DFT results

Within r²SCAN+rVV10 on rev-vdW-DF2 geometries, Pb single atom + V_S(top) + V_S(bottom), same column, in free-standing 1H-NbS$_{2}$ monolayer (remark: not checked against measurements; noisy, as this method makes the sheet falsely magnetic) is found to have a barrier to cross the sheet from its landing position of 2.56 eV. Within rev-vdW-DF2 on r²SCAN+rVV10 geometries, single Hf atom on Se-deficient freestanding monolayer 1T-HfSe$_{2}$, with a closest pair of Se atoms removed from the top and bottom surfaces (remark: not checked against measurements; the empty opening is metastable) is found to have a barrier to cross the sheet from its landing position of 1.16 eV.